DFT results

Ag₃ZnCa₆Ba₂ (#107) was studied in PET-OMAD-S (machine-learned potential), where its K0 equals 23 GPa.
Within DFT (LDA), PbLaCsF₆ (#143) is found to have an average high-frequency dielectric constant of 3.008, a zero-frequency electronic refractive index (directional average) of 1.734 and a birefringence Δn (ne − no) of 0.023.